According to optB88-vdW, a phosphorus atom occupying a selenium lattice site (site 1 of 8) in trigonal ordered TaW0.5Mo0.5Se4 [P3m1, No. 156] (substitution level 1/24) has a DOS within ~0.4 eV of E_F of 0.357 states/eV per atom.
At the DFT (r2SCAN) level, a neutral silicon vacancy in trigonal Hf6Si2P [P31m, No. 157] (supercell size: 54 atoms) shows a DOS within ~0.4 eV of E_F of 0.397 states/eV per atom.